Simulation summary

niobium disilicide (NbSi2) (P6_222), Nb_Si–V_Si defect complex | r2SCAN + transition-state theory with r2SCAN vibrations (remark: this method missed its lab check on diffusion in compounds; a lower path may exist) | log10 of the defect diffusivity in the basal plane in cm²/s at 300 °C: -22.5
gaseous Ta(NEt2)2, name: bis(diethylamido)tantalum | binary-encounter-Bethe (BEB) theory on Hartree-Fock orbitals with an ωB97M-V threshold (remark: not checked against measurements; Hartree-Fock's electronic state may differ from DFT's) | total ionisation cross section σ_ion for 50 eV electrons: 29.9 Å² | total ionisation cross section σ_ion for 70 eV electrons: 31.5 Å² | total ionisation cross section σ_ion for 100 eV electrons: 30.4 Å² | total ionisation cross section σ_ion for 200 eV electrons: 24.0 Å² | total ionisation cross section σ_ion for 500 eV electrons: 14.0 Å² | total ionisation cross section σ_ion for 1000 eV electrons: 8.48 Å²
LiCaSi2 (Pnma), r2SCAN structure, axes b < a < c | PBEsol + Boltzmann transport with a constant relaxation time (remark: the same calculation in r2SCAN missed its lab check on Hall coefficients for a constant mean free path; so anisotropic that a polycrystal's value can lie far from the mean) | ordinary RH (B ∥ a, B → 0, 295 K): 5.36 ×10⁻¹⁰ m³/C | weak-field ordinary Hall coefficient at 295 K with the magnetic field along the b axis: 17.5 ×10⁻¹⁰ m³/C | ordinary weak-field Hall coefficient at 295 K with the field along the c axis (negative for electron-like carriers): 4.29 ×10⁻¹⁰ m³/C | direction-averaged ordinary low-field Hall coefficient RH at 295 K (negative for electrons): 9.04 ×10⁻¹⁰ m³/C
HfSi (Pnma), interstitial C | PBEsol + defect scattering theory (remark: not checked against measurements; only the initial slope, as a whole at.% may add far less; spin-orbit coupling would change it) | orientationally averaged specific residual resistivity (dilute limit): 56.2 μΩ cm per at.%
one Zn atom on free-standing monolayer h-BN with a 21.8° tilt boundary of pentagons and heptagons, with N-N bonds, where it lands from above, in a periodic sheet of 96 atoms | HSE06+rVV10 on r2SCAN+rVV10 geometries (remark: the cell has a second, opposite boundary) | HOMO level, with the atom-side vacuum level as zero: -6.01 eV | E_LUMO − E_vac (atom side): -1.84 eV
interstitial O at the asymmetric 70° grain boundary (10 -6 -4 1)/(8 -6 -2 -9) in hcp Ru, site ranked 100 of 137 from the most stable by a learned potential, 0.99 solute atoms per nm² | r2SCAN + Landauer transport (remark: this method missed its lab check on pure metals' clean boundaries) | solute contribution to the specific grain boundary resistance: 0.067 fΩ m² | resistance–area product (RA): 0.827 fΩ m² | R̄ (incident from (10 -6 -4 1) grain): 53.8 % | R̄ (incident from (8 -6 -2 -9) grain): 59.4 % | area-normalized Landauer conductance: 0.6848 ×10¹⁵ S/m²
adsorbed TaNI2 on ε-TaN(10-11) (N termination) | optB88-vdW//rev-vdW-DF2 (remark: the same calculation in rev-vdW-DF2 missed its lab check; some starts fell apart, so it may be short-lived) | formation energy referenced to solid Ta and gas-phase HI, NH3 and H2: -5.88 eV
CH3OH(a) → CH3(a) + OH(a), NiAl(110), Al/Ni termination | RPBE//rev-vdW-DF2 (remark: a structure isn't fully relaxed) | intrinsic activation energy of the surface step, from the adsorbed reactant: 1.39 eV | ETS − E(gas-phase reactant): 1.19 eV
F-covered TiN(100) at a coverage of 2.8 F atoms/nm², starting from the clean surface, reaction 1/2 F2(g) → F(surface), A = 0.71 nm² per surface cell | RPBE//r2SCAN+rVV10 (remark: not checked against measurements) | mean ΔE_rxn from zero up to this coverage: -4.09 eV | mean reaction energy between 1.4 nm⁻² and this coverage: -4.03 eV
pseudomorphic Os/MgO(100) with a clean substrate surface | r2SCAN+rVV10 (remark: this method missed its lab check on wetting) | ΔE per atom for adding monolayer 1 from unstrained bulk metal (< 0 for wetting): 4.35 eV | incremental formation energy per atom of layer 2 vs. unstrained bulk metal: -0.92 eV | incremental formation energy per atom of layer 3 vs. unstrained bulk metal: 1.18 eV | Δγ for the first monolayer, bulk-metal reference: 7.93 J/m² | binding energy per atom of the first monolayer relative to free atoms (positive = bound): 4.21 eV
HfO2 (Pca21), N on O's site, charge 0, spin 1/2, on the O site with 3 Hf at a mean 2.10 Å, about C1 symmetry, nucleus: N with 3 Hf at 2.10 to 2.18 Å, part of the defect and with the most spin | r2SCAN on HSE06 geometries (remark: the electron may be partly the host's own; in a test radical the isotropic part was over 25% off the all-electron value) | ¹⁴N isotropic hyperfine coupling constant: 43.1 MHz | ¹⁴N anisotropic hyperfine constant b (A∥ = a + 2b): 37.0 MHz
Mo(N(CH3)2)4(NH2) adsorbed on Mo/N-terminated β-Mo2N(001) | rev-vdW-DF2 (remark: this method missed its lab check) | formation energy referenced to solid Mo and gas-phase CH4, NH3 and H2: 3.99 eV
Hf substituting for Nb at a (11-20)-oriented 180° domain wall in R3c LiNbO3, wall of Y type, charge -1, defect at (0.5, 0.5, 0.5) in the non-polar parent phase's rhombohedral cell, coverage of one defect per 82 Å² of wall | HSE06 on r2SCAN+rVV10 geometries (remark: not checked against measurements; uncorrected for its images' field, which can attract the wall) | defect–wall interaction energy, with attraction counted as positive: 0.122 eV | absolute value of the defect energy difference between the two domains: 0.002 eV
one Li atom on free-standing pristine hexagonal bilayer SiO2 | r2SCAN+rVV10 (remark: this method missed its lab check) | E_ads at the most favorable site, referenced to the isolated atom, positive for binding: 0.32 eV | saddle-point energy for passing through, measured from the free-atom limit: 0.20 eV | energy change on moving one Li atom from the bulk to its most stable site: 1.30 eV | transition-state energy of through-layer migration, bulk lithium as reference: 1.82 eV
O-deficient, Fe-doped monoclinic Hf0.5Zr0.5O2 (P21/c), 12.5% of cation sites holding Fe and 3.12% of O sites empty for charge neutrality, zero pressure, one Hf14Zr14Fe4O62 SQS | DFT-LDA (remark: not checked against measurements; the gap is narrow, which makes responses unsure) | mean optical dielectric constant: 5.45
second transition state in the aqueous cleavage of the Si-O bond of SiF3-OPO(OH)2 (a cluster model of phosphosilicate glass) by water, 3 further explicit waters, in pure water, associative path; at this point: H transfer | ωB97M-V/SMD//B3LYP-D4 | Wiberg index of the scissile Si–O bond to the leaving group: 0.64 | IAO atomic charge at the Si centre: 2.04 e | IAO charge q(O) of the leaving atom: -0.98 e